Calculated properties

According to HSE06-D3(BJ)//r²SCAN+rVV10, the reaction O-H* + MoCl5 → O-MoCl4* + HCl at a full inhibitor layer of CF3C2H4SH (bound by CF3C2H4SH + OH* → C3H4SF3* + H2O; 2.7 per nm²), less one molecule per cell, on amorphous Al2O3 with 7.2 OH per nm² (1.11 nm² cell) (remark: not checked against measurements; one patch of a glass that a learned potential made; the slab has a lower form) has a reaction energy from the separated reactants to the adsorbed products of -1.33 eV and a reaction energy from the separated reactants to the separated products of -0.92 eV.
At the PBEsol ΔSCF on r²SCAN+rVV10 geometries level, an S atom (bonded to H and C, and to 2 Ru of the surface) of intact adsorbed EtSH on Ru(0001) (clean surface) (areal coverage of 0.99 per square nanometer) (remark: not checked against measurements; at best metastable, as a reacted form is lower) shows a core-level S 2p3/2 binding-energy shift (relative to S bonded to H and C in gaseous EtSH, after adding the adsorbate-free surface's work function) of -0.02 eV.
According to DFT-HSE06, V_Ge in Ge (most stable configuration of each charge state) (remark: the spin is unsure) has a relaxation volume in charge state 0 of -21.2 Å^3, a lower bound over defect orientations of the formation energy change per unit tensile biaxial strain in the (001) plane, defect charge 0 of 40 meV/%, a largest (most positive or least negative) strain derivative of the formation energy among defect orientations, (001) biaxial tension, q = 0 of 294 meV/%, a minimum ∂E_form/∂ε over orientations, uniaxial tension along [110] with lateral relaxation, charge state 0 of 20 meV/% and a maximum ∂E_form/∂ε over orientations, uniaxial tension along [110] with lateral relaxation, charge state 0 of 144 meV/%.
At the TASK level, amorphous InGaZnO4 of low density (4.75 g/cm³) (remark: a learned potential made the glass; not checked against measurements) shows an average effective mass of electrons of 0.372 m₀.
At the r²SCAN+rVV10 level, the reaction [C2H5S]* + Ru(tmm)(CO)3 → [C2H5S]Ru(tmm)(CO)2* + CO (Ru(tmm)(CO)3 = tricarbonyl(trimethylenemethane)ruthenium) at a full inhibitor layer of ethanethiol (bound by EtSH → C2H5S* + ½ H2; 6.1 per nm²), less one molecule per cell, on bare Cu(111) slab (1.48 nm² surface unit cell) (remark: not checked against measurements; from a constrained structure, not a true saddle) shows an ETS relative to the separated reactants of 1.52 eV and an energy barrier with respect to the adsorbed state of 2.05 eV.
At the DFT-r2SCAN level, an O atom (bonded to 1 Ga and 2 Zn; 2.71 Å from the defect) at interstitial H (charge -1; as H on metal; nearest metals Ga at 1.6 Å, Ga at 2.3 Å, Zn at 2.6 Å, Zn at 3.1 Å and Zn at 3.3 Å) in amorphous indium gallium zinc oxide with an atomic ratio of In:Ga:Zn = 1:3:6 (remark: not checked against measurements; a learned potential made the glass; usually not the lowest form at this charge; without the cell's charged background, about 0.2 eV higher per unit of positive charge; with the core hole its sign may differ) shows an initial-state O 1s core-level shift (CLS) from the mean O binding energy in the defect-free film of -0.51 eV and an initial-state chemical shift of the O 1s XPS binding energy from the same atom's defect-free value of -0.16 eV.
At the PBEsol on HSE06 geometries level, Ru_i in monoclinic HfO2 (#14) (charge +2, spin 1, about Ci symmetry, nucleus: O with 1 Ru at 2.00 Å and 3 Hf at 2.12 to 2.22 Å, 2.0 Å from the atom with the most spin, mean of 2 alike) (remark: the ground state is unsure) shows an isotropic part of the ¹⁷O hyperfine tensor of -1.72 MHz, an anisotropic part b of the ¹⁷O hyperfine interaction (A∥ = a_iso + 2b) of -2.90 MHz, a ¹⁷O quadrupolar coupling constant CQ of -3.19 MHz and an atomic spin population (Voronoi partitioning) of 0.063 electrons.
According to HSE06 on r²SCAN+rVV10 geometries, monoclinic (P21/c) HfO2 with Er on 6.25% of the cation sites and compensating vacancies on 1.56% of the O sites (clamped to the polar phase's (001) plane at -2% biaxial strain, in its own lowest orientation, one quasi-random Hf30Er2O63 cell) (remark: not checked against measurements; 4f levels left out) has a theoretical electronic band gap (counting any defect levels) of 5.33 eV.
According to DFT-PBEsol, α-MoSi2 (#139) (DFT-r2SCAN optimised crystal structure) has a ρ₀λ product along a (constant mean free path approximation) of 60.2 ×10⁻¹⁶ Ω m², a product of bulk resistivity and electron mean free path for current along c, with constant mean free path of 42.7 ×10⁻¹⁶ Ω m² and a ρλ product (constant mean free path, from the direction-averaged conductivity) of 53.0 ×10⁻¹⁶ Ω m².
According to RPBE on rescaled r²SCAN geometries, F trapped at a vacancy of Zr in ZrN (Fm-3m) (F next to 3 Zr and 4 N) (remark: not checked against measurements) has an Eb of interstitial F to the vacancy (no ZPE, Eb > 0 for attraction) of 1.41 eV and a F–vacancy binding energy (relative to interstitial F, positive for attraction, with r2SCAN ZPE correction) of 1.43 eV.
At the B2GP-PLYP-D3(BJ)//ωB97X-D3(BJ) level, the gas-phase ion-pair formation e⁻ + GaH3(NH3) → GaH2(NH3)⁺ + H⁻ + e⁻ (remark: not checked against measurements) shows a thermodynamic energy threshold E_thr at 0 K of 8.50 eV.
According to rev-vdW-DF2, Pt in place of one Si atom 1.4 Å below the Si-terminated MnP-type RhSi(011) surface (axes b < a < c, Pt relaxes off the site) (remark: this method missed its lab check on pure metals) has an E_f(Pt_Si) with respect to solid Pt and Si of 2.55 eV and a segregation energy relative to the equivalent site 4.2 Å below the surface (negative if this site is favored) of -0.47 eV.
According to RPBE//r²SCAN+rVV10, the reaction B(C2H5)3(g) → B(C2H5)2* + C2H5* (dissociative adsorption; B(C2H5)2 goes to the N atom and C2H5 to the Ga atom) at two top atoms that surface each other across a trough (bare Ga and bare N) on unpassivated clean GaN(10-10) surface (surface cell area 1.32 nm²) (remark: r2SCAN+rVV10 missed its lab check on barriers) has an activation energy with respect to the adsorbed reactant of 0.60 eV, an ETS relative to separated reactants of 0.84 eV, an activation energy for the back reaction of 0.98 eV and an overall reaction barrier, maximum energy rise from any state to a subsequent state of 0.84 eV.
According to ωB97M-V/SMD//B3LYP-D4, the third transition state in the aqueous oxidation of the Si-Si bond of Si(OH)3-SiH2OH (a cluster model of silicon) by HO2⁻ (3 further explicit waters, etchant at 1 mol/L, multistep oxidation; at this point: Si-O forms, Si-Si breaks, O-O breaks and H transfer) has a WBI of the Si–Si bond to the leaving group of 0.65, an IAO atomic charge at the Si centre of 1.57 e and an IAO charge q(Si) of the leaving atom of 0.75 e.
According to a collision-limit estimate on ωB97M-V//PBE0-D3(BJ), the gas-phase reaction Zr(NH2)(OMe)3 → Zr(OMe)3 + NH2 (remark: not checked against measurements) has an upper-limit estimate of log10(k∞ / s⁻¹) at T = 200 °C of -26.6, an upper-limit estimate of log10(k∞ / s⁻¹) at T = 300 °C of -18.7 and an upper-limit estimate of log10(k∞ / s⁻¹) at T = 400 °C of -13.2.
At the BEEF-vdW on rev-vdW-DF2 geometries level, an ordered monolayer of the phosphonic acid C6H2F5O3P (R-PO(OH)2 → RPO3H* + H*, R = pentafluorophenyl, H* on a surface anion) on bare Cu2O(111) surface (grafting density 3.23 molecules/nm², 2 per simulation cell) (remark: this kind of calculation missed its lab check; such changes were mostly too negative; a non-stoichiometric surface may be more stable; includes a rearrangement of the surface) shows a change in work function after coating, taken as the vacuum-level step with band bending neglected of 0.73 eV.